Calculated properties

Formula, Case, Functional, Remark, Result
Ir(100) with adsorbed CCCH₂O, -, rev-vdW-DF2, this method missed its lab check, "formation energy relative to CH₄(g), H₂O(g) and H₂(g) 3.37 eV"
CH2CHCH adsorbed on Al/Ir-terminated IrAl(110) precovered with 3.9 Al per nm², 1.02 nm² cell, rev-vdW-DF2, this method missed its lab check on clean surfaces, reaction energy of formation from gaseous CH₄ and gaseous H₂ 1.96 eV; adsorption energy relative to that on the clean surface (positive = destabilized) -0.84 eV